{"compound": "SrCaPb", "space_group": "Pnma, #62", "method": "r2SCAN meta-GGA", "elastic constant (C11) [GPa]": 50.1, "elastic constant (C12) [GPa]": 17.0, "elastic constant (C13) [GPa]": 14.4, "elastic constant (C22) [GPa]": 59.0, "elastic constant (C23) [GPa]": 24.8, "elastic constant (C33) [GPa]": 52.1}
{"compound": "ZnSn2Bi", "space_group": "R3m, #160", "method": "r2SCAN+rVV10", "mean Bader charge (Zn) [e]": -0.06, "mean Bader charge (Sn) [e]": 0.08, "mean Bader charge (Bi) [e]": -0.10}
{"compound": "LaZrTe3", "space_group": "C2/m, #12", "method": "r2SCAN+rVV10", "elastic constant (C11) [GPa]": 86.6, "elastic constant (C12) [GPa]": 27.8, "elastic constant (C13) [GPa]": 27.9, "elastic constant (C22) [GPa]": 86.6, "elastic constant (C23) [GPa]": 37.6, "elastic constant (C33) [GPa]": 80.9}
{"compound": "C11H19N3O3", "space_group": "P1", "method": "r2SCAN+rVV10", "mean Bader basin volume (C) [Å³]": 7.7, "mean Bader basin volume (H) [Å³]": 6.1, "mean Bader basin volume (O) [Å³]": 17.7, "mean Bader basin volume (N) [Å³]": 13.1}
{"compound": "Zr3Ta2Ge3", "space_group": "P63/mcm, #193", "method": "r2SCAN meta-GGA", "unscreened plasma energy of free electrons [eV]": 2.75, "least unscreened plasma energy over polarisations [eV]": 2.02, "lowest plasmon [eV]": 18.96, "sunlight absorbed by an opaque piece [%]": 46, "daylight through a 10 nm film [%]": 21, "width of hyperbolic range [eV]": 0.00}
{"compound": "Hf6MoSb2", "space_group": "P-62m, #189", "method": "r2SCAN meta-GGA", "formation energy [eV per atom]": -0.36}
{"compound": "Sc6PdTe2", "space_group": "P-62m, #189", "method": "r2SCAN meta-GGA", "absorption of a small sphere in water (400 to 700 nm) [μm²/μm³]": 20, "absorption of a small sphere in water (700 to 1350 nm) [μm²/μm³]": 5.9}
{"compound": "La2Pt4GaP3", "space_group": "P-4m2, #115", "method": "r2SCAN meta-GGA", "unscreened plasma energy of free electrons [eV]": 4.07, "least unscreened plasma energy over polarisations [eV]": 3.31, "lowest plasmon [eV]": 15.32, "sunlight absorbed by an opaque piece [%]": 49, "daylight through a 10 nm film [%]": 31, "width of hyperbolic range [eV]": 0.00}
{"compound": "LiGa(SO4)2", "space_group": "C2/m, #12", "method": "r2SCAN meta-GGA", "calculated least direct gap [eV]": 5.42}
{"compound": "TlCePdSe3", "space_group": "P21/m, #11", "method": "r2SCAN+rVV10", "electrons per atom (filled shells, Tl 6s)": 1.9, "band centre from the Fermi level (filled shells, Tl 6s) [eV]": -4.66, "electrons per atom (filled shells, Tl 6p)": 1.0, "electrons per atom (filled shells, Ce 5d)": 2.2, "electrons per atom (filled shells, Ce 4f)": 1.0, "band centre from the Fermi level (filled shells, Ce 4f) [eV]": -1.10}
{"compound": "Fe6CoAl", "space_group": "P4/mmm, #123", "method": "r2SCAN meta-GGA", "site moments (Co) [μB]": 2.00, "site moments (Al) [μB]": -0.13}
{"compound": "CsHSi2O5", "space_group": "Pnma", "method": "r2SCAN meta-GGA", "mean Bader basin volume (Cs) [Å³]": 38.0, "mean Bader basin volume (H) [Å³]": 1.1, "mean Bader basin volume (Si) [Å³]": 2.8, "mean Bader basin volume (O) [Å³]": 18.5}